We ran the study of a defect in HSE06 (with r2SCAN+rVV10's lattice and size correction) on H at an interstitial site (H_i) in TiO2-II [No. 60] and found that its interstitial hydrogen's donor level below the conduction-band bottom, by HSE06 is 0.54 eV, its defect's deepest level by HSE06, from the nearer band edge is 0.54 eV and its formation energy of interstitial H⁺ at the valence-band top, from H2 gas, by HSE06 is -2.45 eV.
When interstitial H in wulfenite (PbMoO4) [I41/a] is calculated with the study of a defect in HSE06 (with r2SCAN+rVV10's lattice and size correction), the interstitial hydrogen's donor level below the conduction-band bottom, by HSE06 is 0.95 eV, the defect's acceptor level by HSE06, above the valence-band top is 3.47 eV, the defect's deepest level by HSE06, from the nearer band edge is 0.95 eV and the formation energy of interstitial H⁺ at the valence-band top, from H2 gas, by HSE06 is -1.26 eV.
When H at an interstitial site (H_i) in LaInTi2Sb2O12 [No. 13] is calculated with the study of a defect in HSE06 (on r2SCAN's structures), the interstitial hydrogen's donor level below the conduction-band bottom, by HSE06 is 0.56 eV and the defect's deepest level by HSE06, from the nearer band edge is 0.56 eV.
We ran the study of a defect in HSE06 (with r2SCAN+rVV10's lattice and size correction) on interstitial H in Li3W2N5 [Cmc21] and found that its interstitial hydrogen's donor level below the conduction-band bottom, by HSE06 is 0.16 eV, its defect's deepest level by HSE06, from the nearer band edge is 0.16 eV and its formation energy of interstitial H⁺ at the valence-band top, from H2 gas, by HSE06 is -1.61 eV.
We ran the study of a defect in HSE06 (on r2SCAN+rVV10's structures) on H at an interstitial site (H_i) in hexagonal YGaO3 [No. 185] and found that its interstitial hydrogen's donor level below the conduction-band bottom, by HSE06 is 0.85 eV, its defect's acceptor level by HSE06, above the valence-band top is 3.94 eV and its defect's deepest level by HSE06, from the nearer band edge is 0.85 eV.
We ran the study of a defect in HSE06 (with r2SCAN's lattice and size correction) on H at an interstitial site (H_i) in CeSn3O8 [No. 13] and found that its interstitial hydrogen's donor level below the conduction-band bottom, by HSE06 is 0.89 eV, its defect's deepest level by HSE06, from the nearer band edge is 0.89 eV and its formation energy of interstitial H⁺ at the valence-band top, from H2 gas, by HSE06 is -2.79 eV.
We ran the study of a defect in HSE06 (with r2SCAN+rVV10's lattice and size correction) on H at an interstitial site (H_i) in Be3WN4 [No. 215] and found that its interstitial hydrogen's donor level below the conduction-band bottom, by HSE06 is 0.92 eV, its defect's acceptor level by HSE06, above the valence-band top is 3.57 eV, its defect's deepest level by HSE06, from the nearer band edge is 0.92 eV and its formation energy of interstitial H⁺ at the valence-band top, from H2 gas, by HSE06 is -1.00 eV.
When H at an interstitial site (H_i) in Pb3LaMo4O15N [No. 1] is calculated with the study of a defect in HSE06 (with r2SCAN+rVV10's lattice and size correction), the interstitial hydrogen's donor level below the conduction-band bottom, by HSE06 is 0.71 eV, the defect's acceptor level by HSE06, above the valence-band top is 3.37 eV, the defect's deepest level by HSE06, from the nearer band edge is 0.71 eV and the formation energy of interstitial H⁺ at the valence-band top, from H2 gas, by HSE06 is -1.50 eV.
When interstitial H in Li3ScO3 [R-3] is calculated with the study of a defect in HSE06 (on r2SCAN+rVV10's structures), the interstitial hydrogen's donor level below the conduction-band bottom, by HSE06 is 2.13 eV, the defect's acceptor level by HSE06, above the valence-band top is 4.35 eV and the defect's deepest level by HSE06, from the nearer band edge is 2.13 eV.
We ran a hydrogen-like model (on r2SCAN+rVV10's band mass) on H at an interstitial site (H_i) in Ga5O6N [No. 12] (remark: a hydrogen-like estimate) and found that its interstitial hydrogen's donor level below the conduction-band bottom, by HSE06 is 0.03 eV and its defect's deepest level by HSE06, from the nearer band edge is 0.03 eV.